First-principles data

crystal	space group	case	method	remark	result	lab value
gamma-TiAl	-	+2% [110] uniaxial strain, lateral dimensions fixed	GGA-PBEsol	-	electron-phonon coupling constant λ 0.437; electrons' mean free path at 300 K 4.919 nm	-
alpha-Zr	P6$_{3}$/mmc, no. 194	-	r²SCAN	doubtful	electron-phonon coupling constant λ 0.530	electron–phonon coupling constant = 0.41 (empirical value)
B2 LiAg	-	-	r²SCAN	-	electron-phonon coupling constant λ 0.402; electrons' mean free path at 300 K 14.28 nm	-
LaB6	Pm-3m	at 10 GPa	r²SCAN	-	electron-phonon coupling constant λ 0.201; electrons' mean free path at 300 K 30.00 nm	LaB6 (Pm-3m) at ambient pressure: electron–phonon coupling constant = 0.33 (by McMillan's formula, from superconducting transition temperature)